Crystal & Symmetry & System & Functional & Strain perpendicular to the (0001) plane [%] \\
\hline
indium gallium sulfide (InGaS$_{2}$) & R3m & +1% biaxial strain in the (0001) plane & PBE+D3(BJ) & -0.680 \\
calcite-type ScBO$_{3}$ & - & +1.2% biaxial strain in the (0001) plane & DFT (PBE) & -1.216 \\
HfTiSn$_{3}$S$_{5}$Se$_{5}$ & P3m1 & -1.5% biaxial strain in the (0001) plane & PBE+D3(BJ) & 1.005 \\
Ga$_{3}$PAsSb & P3m1 & -1.5% biaxial strain in the (0001) plane & DFT (PBEsol) & 0.720 \\
Ge$_{3}$C$_{2}$S$_{2}$ & P3 & +3% biaxial strain in the (0001) plane & DFT (r2SCAN) & -0.165 \\
Ru-Rh-Co compound RuRhCo$_{2}$ & P3m1 & -0.75% biaxial strain in the (0001) plane & DFT (PBEsol) & 0.521 \\
Ta-V-W compound Ta$_{3}$V$_{8}$W & R3m & +1.2% biaxial strain in the (0001) plane & DFT (PBE) & -1.407 \\
yttrium lutetium scandium oxide (Y$_{2}$LuScO$_{6}$) & P3m1 & +0.75% biaxial strain in the (0001) plane & DFT (PBE) & -0.824 \\
W$_{2}$Mo$_{2}$SeTe$_{7}$ & P3m1 & -3% biaxial strain in the (0001) plane & rev-vdW-DF2 & 1.535 \\
manganese zinc oxide (MnZnO$_{2}$) & P3m1 & -3% biaxial strain in the (0001) plane & DFT (PBEsol) & 3.259 \\
HfTi4Se10 & P-3m1 & +0.75% biaxial strain in the (0001) plane & PBE+D3(BJ) & -0.351 \\
Mo$_{2}$STe$_{3}$ & P$\bar{3}$m1 & -2.25% biaxial strain in the (0001) plane & rev-vdW-DF2 & 1.052 \\
tungsten aluminum nitride (WAlN$_{2}$) & P3m1 & +2.4% biaxial strain in the (0001) plane & DFT (r2SCAN) & -1.327 \\
Cd$_{3}$Zn$_{3}$S$_{4}$Se$_{2}$ & P3m1 & -3% biaxial strain in the (0001) plane & DFT (PBE) & 2.104 \\
Ga6AlP3As4 & R3m & +2% biaxial strain in the (0001) plane & DFT (PBEsol) & -0.897 \\
Al$_{2}$PAs & R3m & +3.6% biaxial strain in the (0001) plane & DFT (PBEsol) & -1.850 \\
scandium copper indium oxide (ScCu$_{2}$InO$_{4}$) & P$\bar{3}$m1 & +3% biaxial strain in the (0001) plane & DFT (r2SCAN) & -1.718 \\
hexagonal RbMgF$_{3}$ & - & -1.2% biaxial strain in the (0001) plane & DFT (PBEsol) & 0.711 \\
kochkarite (PbBi$_{4}$Te$_{7}$) & - & +0.75% biaxial strain in the (0001) plane & PBE+D3(BJ) & -0.813 \\
W$_{4}$S$_{3}$Se$_{5}$ & P3m1 & -1% biaxial strain in the (0001) plane & PBE+D3(BJ) & 0.374 \\
magnesium zinc sulfide (MgZn$_{4}$S$_{5}$) & R3m & +0.5% biaxial strain in the (0001) plane & DFT (PBE) & -0.305 \\
scandium gallium nitride (ScGaN$_{2}$) & R$\bar{3}$m & +1% biaxial strain in the (0001) plane & DFT (PBE) & -0.440 \\
BN & P$\bar{6}$m2 & +2% biaxial strain in the (0001) plane & rev-vdW-DF2 & 0.066 \\
Al2PBi & R-3m & -2.4% biaxial strain in the (0001) plane & DFT (PBEsol) & 2.711 \\
PbTiCSe & R3m & +1.5% biaxial strain in the (0001) plane & rev-vdW-DF2 & -1.078 \\
MgGeO$_{3}$ & R32 & -2.4% biaxial strain in the (0001) plane & DFT (PBEsol) & 1.436 \\
Fe-Cd-Sn compound Fe$_{3}$CdSn & R3m & +1.5% biaxial strain in the (0001) plane & DFT (PBE) & -0.716 \\
Al$_{5}$PAs$_{4}$ & R3m & +1% biaxial strain in the (0001) plane & DFT (PBEsol) & -0.535 \\
magnesium zinc oxide (MgZnO$_{2}$) & P3m1 & +1% biaxial strain in the (0001) plane & DFT (PBEsol) & -1.211 \\
Mg$_{3}$SeTe$_{2}$ & P3m1 & -0.5% biaxial strain in the (0001) plane & DFT (PBEsol) & 0.421 \\
magnesium cadmium zinc telluride (MgCdZnTe$_{3}$) & P3m1 & -0.5% biaxial strain in the (0001) plane & DFT (PBE) & 0.351 \\
Mg$_{2}$AsI & R3m & -3% biaxial strain in the (0001) plane & DFT (PBEsol) & 2.149 \\